{"compound": "cleavage of the B(PH3)–H bond in gas-phase BH(PH3)", "method": "CCSD(T)//ωB97X-D3(BJ)", "remark": "not checked against measurements; a ground state's spin is unsure", "bond dissociation energy at 0 K [eV]": 3.79}
{"compound": "C interstitial at the asymmetric Σ75 (3 -4 0)/(2 -11 10) grain boundary in fcc Rh (misorientation 52.2°)", "system": "number 2 of 141 candidate sites, most stable first, ranked by a machine-learned force field, solute areal density 0.92 nm⁻²", "method": "PBEsol", "remark": "not checked against measurements", "segregation energy from its most stable site in bulk Rh (negative if bound) [eV]": -0.69}
{"compound": "reaction Co(iPr-dad)2* → Co(iPr-dad)* + iPr-dad* on Si-terminated CoSi2(111)", "system": "iPr-dad: 1,4-diisopropyl-1,4-diazabutadiene", "method": "RPBE//rev-vdW-DF2", "remark": "DFT didn't follow the whole path; the reactant is unbound in this method, so this means little", "activation barrier from the adsorbed reactant [eV]": 0.52}
{"compound": "unsupported 8-cation-layer (011) slab cleaved from ferroelectric o-HfO2 (Pca21)", "system": "spontaneous polarization along c, positive termination gains 2 F⁻ and negative termination has 2 O swapped for F, both per 37 Å²", "method": "HSE06 on r2SCAN+rVV10 geometries", "remark": "not checked against measurements; it may have no barrier to the lower form; only metastable; the k-mesh can miss a band edge", "ionisation energy (polarization's positive face) [eV]": 6.88, "ionisation energy (polarization's negative face) [eV]": 6.48, "electron affinity (polarization's positive face) [eV]": 1.87, "electron affinity (polarization's negative face) [eV]": 1.47, "theoretical band gap (counting any surface states) [eV]": 5.01}
{"compound": "5-layer WSe2 van der Waals homostructure with an AbA/BcB/CaC/AbA/BcB stacking pattern", "system": "stacking listed bottom to top, anions in uppercase", "method": "rev-vdW-DF2", "remark": "not checked against measurements", "mean electrostatic potential at layer 2's atoms minus layer 1's (from the bottom) [mV]": -42.6, "mean electrostatic potential at layer 3's atoms minus layer 2's (from the bottom) [mV]": -53.2, "mean electrostatic potential at layer 4's atoms minus layer 3's (from the bottom) [mV]": -53.4, "mean electrostatic potential at layer 5's atoms minus layer 4's (from the bottom) [mV]": -62.0}
{"compound": "amorphous In-Ga-Zn-O (In:Ga:Zn = 3:1:1)", "system": "In atom (bonded to 5 O; 2.97 Å from the defect) at interstitial H (charge -1; as a hydroxyl; nearest metals In at 2.7 Å, In at 2.8 Å, In at 2.9 Å, In at 3.0 Å and Zn at 3.1 Å)", "method": "r2SCAN", "remark": "such values missed their lab check, which had only other elements; a learned potential made the glass; metals trap two of the electrons, and in HSE06 such forms are almost never as stable as charge +1; includes a lasting rearrangement of the glass", "quadrupole coupling C_Q of ¹¹⁵In [MHz]": 70, "field-gradient asymmetry η": 0.78}
{"compound": "AlI2(ads) on Mo(321)", "method": "RPBE//rev-vdW-DF2", "remark": "the same calculation in rev-vdW-DF2 missed its lab check; a bond is so stretched that an adsorbate may be little more than its pieces; some starts fell apart, so it may be short-lived", "formation energy (against Al(s), HI(g) and H2(g)) [eV]": -3.71}
{"compound": "reaction Ti(CH3CH(CH3)O)4* + H* → Ti(CH3CH(CH3)O)3* + CH3CH(CH3)OH* on Al-terminated Al3Ti(110)", "method": "RPBE//rev-vdW-DF2", "remark": "this method puts whole depositions too far uphill", "reaction energy (each species adsorbed separately) [eV]": 0.06}
{"compound": "otherwise H-covered Si(001)-2×1, strained by −3.0% in its plane", "system": "reaction Cl* + H* → HCl(g) (recombinative desorption) at neighbouring atoms of two dimers in one row (Si-Cl and Si-H), 2.22 nm² cell", "method": "transition-state theory on HSE06-D3(BJ)//r2SCAN+rVV10", "remark": "r2SCAN+rVV10 missed its lab check on barriers; a state with two lone dangling bonds may have a lower, spin-polarized form; the products lie above the transition state; the saddle may be that of another motion", "log10 of the rate constant of crossing the barrier in s⁻¹ (400 °C)": -8.1, "log10 of the rate constant of crossing the barrier in s⁻¹ (600 °C)": -2.9, "log10 of the rate constant of crossing the barrier in s⁻¹ (800 °C)": 0.4, "log10 of the rate constant of crossing the barrier in s⁻¹ (1000 °C)": 2.7}
{"compound": "gaseous MoO2(OMe)", "system": "name: methoxodioxomolybdenum", "method": "binary-encounter-Bethe (BEB) theory on Hartree-Fock orbitals with an ωB97M-V threshold", "remark": "not checked against measurements; Hartree-Fock's electronic state may differ from DFT's", "electron-impact ionization rate coefficient (Maxwellian electrons, kT = 2 eV) [m³/s]": 1.5e-16, "electron-impact ionization rate coefficient (Maxwellian electrons, kT = 3 eV) [m³/s]": 1.3e-15, "electron-impact ionization rate coefficient (Maxwellian electrons, kT = 5 eV) [m³/s]": 9.7e-15, "electron-impact ionization rate coefficient (Maxwellian electrons, kT = 10 eV) [m³/s]": 5.8e-14}
{"compound": "gas-phase ion-pair formation e⁻ + Ir(acac)(CO)2 → Ir(CO)2⁺ + acac⁻ + e⁻", "system": "acac: acetylacetonato", "method": "ωB97M-V//ωB97X-D3(BJ)", "remark": "not checked against measurements; a ground state's spin is unsure", "thermochemical threshold energy at 0 K [eV]": 10.13}
{"compound": "InGaZnO4 in the amorphous state", "system": "In atom (neighbours O at 2.10, 2.11, 2.13 and 2.33 Å; H at 1.81 Å; nearest metal Ga at 2.91 Å; 1.81 Å from the defect) at interstitial H (charge -1; as H on metal; nearest metals In at 1.8 Å, In at 2.0 Å, Ga at 3.0 Å, Ga at 3.0 Å and In at 3.1 Å)", "method": "HSE06 ΔSCF on r2SCAN geometries", "remark": "not checked against measurements; a learned potential made the glass; usually not the lowest form at this charge; includes a lasting rearrangement of the glass; without the cell's charged background, about 0.2 eV higher per unit of positive charge", "core-level In 3d binding-energy shift (relative to its element's mean in the defect-free film) [eV]": 0.12}
{"compound": "amorphous In-Ga-Zn-O (In:Ga:Zn = 5:1:3)", "system": "O atom (bonded to 4 In; 3.91 Å from the defect) at an O vacancy holding one H (charge +1; as H on metal; the missing O was bonded to 3 In and 1 Ga; nearest metals Ga at 1.8 Å, In at 2.2 Å, In at 2.3 Å, In at 2.3 Å and In at 3.4 Å)", "method": "r2SCAN", "remark": "such values missed their lab check; a learned potential made the glass", "quadrupole coupling C_Q of ¹⁷O [MHz]": 2.63, "field-gradient asymmetry η": 0.80}
{"compound": "ordered Ga0.125Al0.875N", "space_group": "Cm", "system": "nickel interstitial, ordered alloy", "method": "HSE06", "remark": "a lower state may be missing; a charge may not be stable; a further charge may be stable; this method missed its lab check", "lowest stable charge [e]": -2}
{"compound": "gas-phase reaction [TaBr5]2 → 2 TaBr5", "method": "ωB97M-V//PBE0-D3(BJ)", "remark": "not checked against measurements", "dissociation enthalpy at 298 K [kJ/mol]": 60.8, "Gibbs energy of reaction at 298 K and 1 bar [kJ/mol]": 2, "Gibbs energy of reaction at 500 K and 1 bar [kJ/mol]": -41, "Gibbs energy of reaction at 700 K and 1 bar [kJ/mol]": -84}
{"compound": "oxygen vacancy in Mo(110)/amorphous Al2O3/Mo(110) capacitor stack", "system": "2.5 Å from the outermost atomic plane of the electrode at interface 2, coordinated by 2 Al and 1 Mo, 8.9×10¹³ cm⁻²", "method": "PBEsol", "remark": "one site in one model", "number of Bader electrons that the electrode gains from the defect": 0.35}
{"compound": "gaseous ZrO", "system": "name: zirconium monoxide", "method": "ωB97M-V//ωB97X-D3(BJ)", "remark": "not checked against measurements; a ground state's spin is unsure; spin-contaminated", "vertical electron affinity [eV]": 1.08, "adiabatic electron affinity [eV]": 1.12}
{"compound": "amorphous In-Ga-Zn-O (In:Ga:Zn = 5:1:6)", "system": "O atom (bonded to 3 In; 2.72 Å from the defect) at an O vacancy holding one H (charge +1; as H on metal; the missing O was bonded to 2 In and 2 Zn; nearest metals Zn at 2.2 Å, In at 2.2 Å, Zn at 2.6 Å, Zn at 2.6 Å and In at 2.7 Å)", "method": "HSE06 on r2SCAN geometries", "remark": "such values missed their lab check; a learned potential made the glass", "quadrupole coupling C_Q of ¹⁷O [MHz]": 3.35}
{"compound": "the reaction MoCl2* + H* → MoCl* + HCl* on Si-terminated Mo3Si(110)", "method": "r2SCAN+rVV10//rev-vdW-DF2", "remark": "this method puts whole depositions too far uphill", "reaction energy (each species adsorbed separately) [eV]": 1.14}
{"compound": "gaseous TaF4(OSiMe3)⁻", "system": "doublet, anion of: tetrafluoro(trimethylsiloxo)tantalum", "method": "ωB97X-D3(BJ)", "largest F-Ta-O angle [degrees]": 119}
{"compound": "3C-SiC (F-43m) with Ge on 1.56% of the Si sites (7.6×10²⁰ cm⁻³)", "system": "periodic array of neutral dopants, at the undoped r2SCAN lattice, no spin-orbit coupling", "method": "HSE06 on r2SCAN geometries", "remark": "not checked against measurements", "shift of the valence band edge on doping (aligned at the host's cores) [eV]": 0.005, "spectral weight kept by the valence band edge [%]": 99, "share of the valence band edge on Ge [%]": 0.7, "shift of the conduction band edge on doping (aligned at the host's cores) [eV]": 0.010, "spectral weight kept by the conduction band edge [%]": 100, "share of the conduction band edge on Ge [%]": 1.2}
{"compound": "ordered Mg0.5Zn0.5Ag", "space_group": "Fm-3m", "system": "cell and coordinates from the r²SCAN meta-GGA", "method": "r2SCAN", "ballistic conductance per area (across the (001) plane) [×10¹⁵ S/m²]": 0.851, "ballistic conductance per area (across the (110) plane) [×10¹⁵ S/m²]": 0.835, "ballistic conductance per area (across the (111) plane) [×10¹⁵ S/m²]": 0.873}
{"compound": "Zn-doped anatase TiO2 with 1 Zn substituting for Ti and 1 oxygen vacancy per 8 formula units", "system": "stress-free Cm structure, most stable atomic arrangement found", "method": "r2SCAN+rVV10", "remark": "not checked against measurements", "mean bond length of Ti [Å]": 1.915, "effective coordination number of Ti": 5.4, "mean bond length of Zn [Å]": 2.005, "effective coordination number of Zn": 4.4}
{"compound": "loss of one Cl atom from adsorbed Si2Cl6 to the surface, forming SiCl2SiCl3* and Cl*, on Si-terminated TiSi2 (C54) (111)", "method": "optB88-vdW//rev-vdW-DF2", "remark": "the same calculation in rev-vdW-DF2 missed its lab check", "activation barrier from the adsorbed reactant [eV]": 0.47, "energy of the transition state relative to the gas-phase reactant [eV]": -0.18}
{"compound": "H_i in a-In-Ga-Zn-O (In:Ga:Zn = 2:2:1)", "system": "q = -1, hydroxyl, d(O–Zn) = 1.99 Å, d(O–Ga) = 2.05 Å, d(O–In) = 2.24 Å, d(H···O) = 1.77 Å to the next O", "method": "r2SCAN", "remark": "a learned potential made the glass; this method's wavenumbers just missed their lab check", "harmonic O-H stretch wavenumber [cm-1]": 3406, "O-H bond length [Å]": 0.977, "Bader charge of H [e]": 0.58}
{"compound": "hcp rhenium", "space_group": "P6_3/mmc", "system": "monocrystalline with (10-10) top facet, current flow in the plane of that facet and normal to [-12-10], zero surface specularity", "method": "PBEsol + a Boltzmann size-effect model", "remark": "the lattice has imaginary phonons at 295 K in one or more functionals", "thin-film resistivity at 295 K (5 nm thick) [μΩ cm]": 13.9, "thin-film resistivity at 295 K (10 nm thick) [μΩ cm]": 11.8, "thin-film resistivity at 295 K (20 nm thick) [μΩ cm]": 10.6}
{"compound": "isolated system of one neutral lithium atom and one neutral sodium atom", "system": "lowest-energy state found, with respect to the isolated atoms", "method": "scalar-relativistic ωB97M-V", "remark": "not checked against measurements", "interaction energy (1.2 Å apart) [eV]": 5.497, "interaction energy (1.3 Å apart) [eV]": 3.952, "interaction energy (1.4 Å apart) [eV]": 2.894, "interaction energy (1.5 Å apart) [eV]": 2.120, "interaction energy (1.6 Å apart) [eV]": 1.517, "interaction energy (1.8 Å apart) [eV]": 0.616}
{"compound": "a-Si2N2O with NH2, OH and NH surface densities of 1.7, 3.4 and 3.4 nm⁻²", "system": "reaction N-H* + SnCl4 → N-SnCl3* + HCl, 1.18 nm² periodic slab model", "method": "r2SCAN+rVV10", "remark": "not checked against measurements; its edge-sharing tetrahedra may be unusually reactive; one patch of a glass that a learned potential made; the slab has a lower form", "reaction energy (from the separated reactants to the separated products) [eV]": 0.09}
{"compound": "a-SiO2 functionalized with OH at 4.1 groups/nm²", "system": "C atom (bonded to 3 H and Al; one of 2 alike) of intact adsorbed AlMe2Cl, adsorbate coverage of 0.69 per nm²", "method": "PBEsol ΔSCF on r2SCAN+rVV10 geometries", "remark": "not checked against measurements; one small patch, and a learned potential made the glass; the surface is metastable, as it has a lower form", "core-level C 1s binding-energy shift (relative to C bonded to 3 H and Al in gaseous AlMe2Cl) [eV]": -1.40}
{"compound": "isolated system of one neutral krypton atom and one neutral lead atom", "system": "for the lowest-energy unrestricted determinant found", "method": "scalar-relativistic r2SCAN", "net number of unpaired spins (0.35 Å apart)": 2, "net number of unpaired spins (0.4 Å apart)": 2, "net number of unpaired spins (0.45 Å apart)": 4, "net number of unpaired spins (0.5 Å apart)": 4, "net number of unpaired spins (0.6 Å apart)": 4, "net number of unpaired spins (0.7 Å apart)": 2}
{"compound": "the reaction RuCp2* → Ru(Cp)* + (Cp)* on Ru(0001)", "method": "harmonic transition-state theory on RPBE//rev-vdW-DF2", "remark": "the saddle is mainly another motion than the bond's breaking; the reactant is unbound in this method, so this means little", "log10 of the forward rate constant in s⁻¹ (200 °C)": 0.2, "log10 of the forward rate constant in s⁻¹ (300 °C)": 2.4, "log10 of the forward rate constant in s⁻¹ (400 °C)": 4.0}
{"compound": "substitutional hydrogen on an oxygen site, H_O, in amorphous indium gallium zinc oxide (In:Ga:Zn = 1:3:6)", "system": "Ga–H configuration (1.55 Å), 2.40 Å between H and the closest O, charge state q = 0", "method": "r2SCAN", "remark": "a learned potential made the glass", "Bader charge of H [e]": -0.40}